crystal; symmetry; method; formation energy from the elements [eV atom⁻¹]; measured
Si7C7F; P-3m1; r²SCAN+rVV10; -0.53; -
B2 BaTe; -; r²SCAN+rVV10; -1.97; BaTe (NaCl type (B1), Fm-3m): formation enthalpy = -266 kJ/mol (298 K)
cubic Cd3GeTe4; No. 215; r²SCAN; -0.34; -
triclinic Mn8TiSi15O40; No. 2; r²SCAN+U; -2.80; -
rhombohedral Tl2Pb2Te3; No. 166; r²SCAN+rVV10; -0.40; -
TaNi; P4/nmm; r²SCAN; -0.24; -
HgCdBe2Se4; I-4; r²SCAN+rVV10; -0.69; -
cubic Cs3Ge9Si14; No. 200; r²SCAN; -0.03; -
tetragonal BiZnO2F; No. 99; r²SCAN+rVV10; -1.84; -
tetragonal TiGe2O4; No. 135; r²SCAN; -2.12; -
hexagonal Rb3GdSc2O6; No. 193; r²SCAN; -2.89; -
trigonal Ba6CaNi2W3O18; No. 164; r²SCAN+U; -2.76; -
rhombohedral WSb6O12; No. 148; r²SCAN; -1.50; -
orthorhombic SrNb2O6; No. 60; HSEsol; -3.02; -
monoclinic TiNbO3(PO4); No. 7; r²SCAN; -2.84; -
trigonal Na2Mo6Se3S3; No. 157; r²SCAN+rVV10; -0.77; -